Simulation summary

ordered W₀.₇₅Mo₀.₂₅S₂ (space group Imm2), strained +1.5% in shear between [100] and [010] / PBE+D3(BJ) / mean nearest-neighbor separation 2.404 angstrom / shortest Mo nearest-neighbour distance 2.400 angstrom / distance from molybdenum to the furthest atom in its first coordination sphere 2.406 angstrom
Cd₄SiS₆ (space group Cc), strained +3% in shear between [010] and [001] / PBEsol / mean nearest-neighbor separation 2.340 angstrom / shortest Si nearest-neighbour distance 2.111 angstrom / distance from silicon to the furthest atom in its first coordination sphere 2.143 angstrom
Ba2SrTi3O9 (space group Cmmm), +2% biaxial strain in the (001) plane, other dimensions held / PBEsol / mean nearest-neighbor separation 2.155 angstrom / shortest Ba nearest-neighbour distance 2.816 angstrom / distance from barium to the furthest atom in its first coordination sphere 2.886 angstrom
BN, nanosheet, in-plane εxx = εyy = -0.75% / PBEsol / mean nearest-neighbor separation 1.435 angstrom / thickness between the outermost atoms 0.000 angstrom / shortest B nearest-neighbour distance 1.435 angstrom / distance from boron to the furthest atom in its first coordination sphere 1.435 angstrom
LaYN2 (space group C2/m), +0.75% shear strain between [010] and [001] / PBE / mean nearest-neighbor separation 2.483 angstrom / shortest La nearest-neighbour distance 2.538 angstrom / distance from lanthanum to the furthest atom in its first coordination sphere 2.680 angstrom
WTiC (space group Pna21), on the lattice of WMoC / r2SCAN / mean nearest-neighbor separation 2.101 angstrom / avg. NN distance at the Ti site (3 neighbors) 2.120 angstrom
In3GaAs4 (space group Pm), on the lattice of In3GaP4 / PBE / mean nearest-neighbor separation 2.488 angstrom / avg. NN distance at the As site (4 neighbors) 2.533 angstrom
GaTe, nanosheet / PBE / mean nearest-neighbor separation 2.588 angstrom / thickness between the outermost atoms 5.013 angstrom / lattice parameter a 4.138 angstrom / avg. NN distance at the Te site (3 neighbors) 2.707 angstrom
ordered Mg₀.₂₅Cd₀.₅Zn₀.₁₂₅Hg₀.₁₂₅Te (space group Imm2), +2% biaxial strain parallel to (001), zero out-of-plane strain / PBE / mean nearest-neighbor separation 2.830 angstrom / shortest Te nearest-neighbour distance 2.757 angstrom / distance from tellurium to the furthest atom in its first coordination sphere 2.918 angstrom
Cd2ScAl3O8 (space group R-3m), on the lattice of Zn2ScAl3O8 / PBEsol / mean nearest-neighbor separation 1.916 angstrom / avg. NN distance at the Cd site (4 neighbors) 2.060 angstrom
Cs2TlBiBr6 (space group Fm-3m), -2.25% biaxial strain in the (001) plane, other dimensions held / PBE / mean nearest-neighbor separation 3.141 angstrom / shortest Bi nearest-neighbour distance 2.844 angstrom / distance from bismuth to the furthest atom in its first coordination sphere 2.878 angstrom
Ga5PAsSb3 (space group R3m), on the lattice of In5PAsSb3 / PBEsol / mean nearest-neighbor separation 2.659 angstrom / avg. NN distance at the Ga site (4 neighbors) 2.735 angstrom
CdF2, sheet, +1.6% uniaxial strain along a shortest lattice vector / PBE / mean nearest-neighbor separation 2.264 angstrom / thickness between the outermost atoms 1.979 angstrom / shortest F nearest-neighbour distance 2.264 angstrom / distance from fluorine to the furthest atom in its first coordination sphere 2.290 angstrom / in-plane lateral strain -0.594 %
GeS, sheet, -1.2% biaxial strain in its plane / r2SCAN / mean nearest-neighbor separation 2.395 angstrom / thickness between the outermost atoms 2.612 angstrom / shortest S nearest-neighbour distance 2.395 angstrom / distance from sulfur to the furthest atom in its first coordination sphere 2.412 angstrom
ordered In₀.₅Al₀.₅As₀.₅Sb₀.₅ (space group P3m1), with the lattice vectors of GaAlAsSb / PBEsol / mean nearest-neighbor separation 2.484 angstrom / avg. NN distance at the In site (4 neighbors) 2.602 angstrom
ilmenite TiNiO₃ (space group R3̄), ε = +2.4% along [11̄00], all other strain components zero / PBE / mean nearest-neighbor separation 1.926 angstrom / shortest Ni nearest-neighbour distance 2.063 angstrom / distance from nickel to the furthest atom in its first coordination sphere 2.125 angstrom
AlSc₂N₃ (space group P3̄m1), ε = +2.4% along [0001], all other strain components zero / PBE / mean nearest-neighbor separation 2.191 angstrom / shortest Al nearest-neighbour distance 2.136 angstrom / distance from aluminum to the furthest atom in its first coordination sphere 2.136 angstrom
Ga₂Al₂Ni₇ (space group P6̄m2), with the lattice vectors of Ni₇Al₂Si₂ / PBE / mean nearest-neighbor separation 2.354 angstrom / avg. NN distance at the Ga site (10 neighbors) 2.502 angstrom
ordered W₀.₅Mo₀.₅SeTe (space group P6̄m2), +2.4% biaxial strain parallel to (0001), zero out-of-plane strain / PBE+D3(BJ) / mean nearest-neighbor separation 2.640 angstrom / shortest Se nearest-neighbour distance 2.573 angstrom / distance from selenium to the furthest atom in its first coordination sphere 2.573 angstrom
ZnIn (space group P-6m2), on the lattice of CdIn / PBE / mean nearest-neighbor separation 3.281 angstrom / avg. NN distance at the Zn site (12 neighbors) 3.312 angstrom
ordered Zr₀.₅Ti₀.₅O₂ (space group Pmn2₁), strained +4.5% in shear between [100] and [010] / PBEsol / mean nearest-neighbor separation 1.884 angstrom / shortest O nearest-neighbour distance 1.791 angstrom / distance from oxygen to the furthest atom in its first coordination sphere 2.112 angstrom
AcCl₃ (space group P6₃/m), with the lattice vectors of AcBr₃ / r2SCAN / mean nearest-neighbor separation 3.119 angstrom / avg. NN distance at the Cl site (3 neighbors) 3.138 angstrom
alpha-GaPO₄ (space group P3₁21), +3.6% biaxial strain parallel to (0001), zero out-of-plane strain / LDA / mean nearest-neighbor separation 1.582 angstrom / shortest Ga nearest-neighbour distance 1.810 angstrom / distance from gallium to the furthest atom in its first coordination sphere 1.818 angstrom
Sc3AlN4 (space group C2/m), +4.5% shear strain between [100] and [010] / PBE / mean nearest-neighbor separation 2.129 angstrom / shortest Al nearest-neighbour distance 2.073 angstrom / distance from aluminum to the furthest atom in its first coordination sphere 2.203 angstrom